Relaxed structures from a DFT study of Ru on Al's site in GaAl7N8 (Cm)

They can include metastable forms and reference structures, such as a clean host or a free molecule. Learned potentials proposed many of the starting structures, and made any amorphous part.

A periodic cell (Al27Ga4N32Ru, charge -2, atomic moments summing to 2.5 μB), relaxed in r2SCAN with forces of up to 0.25 eV/Å left:
64
Lattice="-5.0094 -6.2314 -5.3961 5.0094 -6.2314 5.3961 -5.0098 -6.2314 5.3975" pbc="T T T"
Al -5.015 -7.791 -2.699
N -4.376 -9.354 -1.861
Al -2.494 -9.347 -1.809
N -4.436 -6.243 -1.78
Al -2.529 -6.24 -1.775
N -6.905 -9.105 -0.163
Ga -10.007 -12.453 0.001
Ga -5.042 -9.358 -0.002
N -1.915 -9.329 -0.027
N -1.976 -6.266 0.041
Ga -0.03 -6.234 -0.015
N -1.915 -3.078 0.046
Al -0.014 -3.111 -0.008
N -4.331 -10.937 0.921
Al -2.431 -10.898 0.91
N 0.383 -10.869 0.917
N -4.396 -7.758 0.931
Al -2.516 -7.819 0.906
N 0.606 -7.81 0.92
Al -2.502 -4.668 0.887
N 0.594 -4.642 0.912
N 0.608 -1.599 0.919
Ru -7.314 -10.925 0.986
N -6.911 -14.02 2.706
Al -5.014 -14.008 2.697
N -1.895 -13.993 2.668
Al -5.012 -10.905 2.707
N -1.909 -10.9 2.742
Al 0.008 -10.903 2.697
Al -5.012 -7.797 2.699
N -1.898 -7.824 2.665
Al -0.008 -7.788 2.698
N -1.907 -4.67 2.682
Al -0.01 -4.671 2.696
N -6.807 -10.91 3.084
N -4.391 -6.234 3.539
N -4.426 -15.573 3.576
Al -2.519 -15.557 3.556
N -4.363 -12.478 3.565
Al -2.479 -12.467 3.615
N -4.395 -9.327 3.604
Al -2.505 -9.341 3.611
N 0.611 -9.335 3.575
Al 2.51 -9.336 3.629
Al -2.492 -6.255 3.565
N 0.608 -6.221 3.571
Al 2.496 -6.227 3.586
N -1.818 -6.49 5.227
Al -5 -15.581 5.395
Al -0.013 -12.471 5.411
N -1.911 -12.43 5.424
N -1.969 -9.378 5.419
Ga -0.024 -9.334 5.408
Al -0.009 -6.226 5.392
N 3.042 -6.241 5.369
Al -2.511 -14.01 6.299
Al -2.521 -10.908 6.309
N 0.613 -10.935 6.314
Al -2.511 -7.784 6.294
N 0.622 -7.756 6.327
Al 2.502 -7.763 6.302
N -1.902 -14.011 8.104
N -1.896 -10.907 8.094
Al 0.004 -10.906 8.096
